Calculated properties

W in Im-3m, solute Ag on the (110) surface, unreconstructed, with the step along [1-11], on the vicinal (5 4 -1) surface with terraces 11.6 Å wide, one Ag per 8.2 Å of step, relative to Ag in place of a top-layer W atom in the terrace's middle / r2SCAN+rVV10 on rescaled PBEsol geometries (remark: not checked against measurements) / E_site (solute replacing W at the step edge) -0.54 eV / site energy for substitution of a top-layer W atom at the foot of the step 0.95 eV / site energy as a step-attached adatom (extra W atom referenced to the bulk) -0.95 eV / relative energy of the adatom-on-terrace configuration (additional W atom taken at the bulk energy per atom) -0.56 eV
Ag in Fm-3m, Cu on Ag's site at the intrinsic stacking fault on (111), relative to its site in the bulk / r2SCAN (VASP) (remark: not checked against measurements) / site energy ΔE in a hexagonal (ABA) stacking environment, 1.2 Å from the central plane of the planar defect 0.007 eV / E_site at d = 3.6 Å from the fault center (cubic layer) 0.004 eV / E_site at d = 5.9 Å from the fault center (cubic layer) 0.001 eV / E_site at d = 10.7 Å from the fault center (cubic layer) 0.001 eV